Q: What does DFT-PBEsol give for the band of the O-H stretch of weakly hydrogen-bonded OH bonded to Si (the higher in wavenumber of 2 such; 3 modes per cell) at the reacting site before the step O-H* + RuCpEt(CO)2 → O-Ru(C5H5)(CO)2* + C2H6 on OH-terminated α-cristobalite SiO2(101) with 4.9 single Si-OH groups per nm² (1.6 nm² cell)?
A: The d_avg of the bonds involved in the stretching mode is 0.979 Å.